Computed values

At the r2SCAN+rVV10 level, Sr2GaAl (R3m) shows a D_calc of 3.22 g/cm3 and an atomisation energy per atom of 3.04 eV/atom. At the GGA-PBEsol level, monoclinic copper rhodium telluride (CuRh2Te4) (No. 12) shows a D_calc of 8.58 g/cm3, a decomposition energy ΔE_d (compound minus competing phases) of 53 meV per atom and a DOS at E_F of 0.32 per eV per atom. According to r²SCAN, tetragonal AgThSbO (No. 129) has a D_calc of 9.63 g/cm3, a decomposition energy ΔE_d (compound minus competing phases) of 26 meV per atom and an atomisation energy per atom of 5.43 eV/atom. According to r²SCAN, orthorhombic potassium iridium platinum germanide (K2Ir2PtGe3) (No. 63) has a D_calc of 7.94 g/cm3, a decomposition energy ΔE_d (compound minus competing phases) of 30 meV per atom, an atomisation energy per atom of 4.55 eV/atom and a DOS at E_F of 0.19 per eV per atom. At the r2SCAN+rVV10 level, monoclinic thorium protactinium carbide (Th3PaC4) (No. 12) shows a D_calc of 10.98 g/cm3, a decomposition energy ΔE_d (compound minus competing phases) of 0 meV per atom, an atomisation energy per atom of 7.57 eV/atom and a DOS at E_F of 0.46 per eV per atom. At the r²SCAN level, D019 SnMn3 shows a D_calc of 7.13 g/cm3, a decomposition energy ΔE_d (compound minus competing phases) of 17 meV per atom, an atomisation energy per atom of 3.28 eV/atom and a DOS at E_F of 0.73 per eV per atom. At the r²SCAN level, trigonal Zr6Na2O6N3 (No. 162) shows a D_calc of 5.50 g/cm3, a decomposition energy ΔE_d (compound minus competing phases) of 77 meV per atom, an atomisation energy per atom of 6.59 eV/atom and a DOS at E_F of 0.21 per eV per atom. According to r²SCAN, monoclinic GaAgOS (No. 14) has a D_calc of 5.11 g/cm3, a decomposition energy ΔE_d (compound minus competing phases) of 103 meV per atom and an atomisation energy per atom of 3.89 eV/atom. At the r²SCAN level, monoclinic Ni4B3 shows a D_calc of 7.60 g/cm3, a decomposition energy ΔE_d (compound minus competing phases) of -16 meV per atom, an atomisation energy per atom of 5.57 eV/atom and a DOS at E_F of 0.39 per eV per atom. When it is measured, the density is 7.43 g/cm³ (monoclinic, theoretical density). According to r2SCAN+rVV10, trigonal thallium protactinium oxide (TlPa3O8) (No. 164) has a D_calc of 9.60 g/cm3, a decomposition energy ΔE_d (compound minus competing phases) of -6 meV per atom and an atomisation energy per atom of 7.32 eV/atom. At the r²SCAN level, BaSr9Be4Ti2N12 (P21/m) shows a D_calc of 4.34 g/cm3, a decomposition energy ΔE_d (compound minus competing phases) of 23 meV per atom and an atomisation energy per atom of 4.72 eV/atom. At the r²SCAN level, orthorhombic intermetallic Rh2InPb3 (No. 42) shows a D_calc of 12.14 g/cm3, a decomposition energy ΔE_d (compound minus competing phases) of 64 meV per atom, an atomisation energy per atom of 3.80 eV/atom and a DOS at E_F of 0.58 per eV per atom. According to r²SCAN, CaSn3Te4 (I4132) has a D_calc of 5.75 g/cm3, a decomposition energy ΔE_d (compound minus competing phases) of 25 meV per atom and an atomisation energy per atom of 3.26 eV/atom. At the r²SCAN level, orthorhombic Sn4ZnPt5Pd4Sc5 (No. 44) shows a D_calc of 10.59 g/cm3, an atomisation energy per atom of 5.12 eV/atom and a DOS at E_F of 0.43 per eV per atom. At the r²SCAN level, Zn2AlAsSe2 (Imm2) shows a D_calc of 4.74 g/cm3, a decomposition energy ΔE_d (compound minus competing phases) of 9 meV per atom and an atomisation energy per atom of 3.18 eV/atom. According to r2SCAN+rVV10, KSr4Ti2Ta6Ru16Sn8 (I4/mmm) has a D_calc of 9.19 g/cm3, a decomposition energy ΔE_d (compound minus competing phases) of 46 meV per atom, an atomisation energy per atom of 5.98 eV/atom and a DOS at E_F of 0.27 per eV per atom.